Ga3Al5P8 (space group Amm2), As substituting for P (site 5 of 6), 1 in 16 by r2SCAN+D3(BJ) -> calculated largest gap near EF 1.779 eV, calculated E_LUMO − E_HOMO 1.779 eV
VPd12 (space group Im-3), Pt substituting for Pd, 4.17% Pt by DFT (PBEsol) -> average DOS within approximately ±0.4 eV of the Fermi level 1.230 states/eV per atom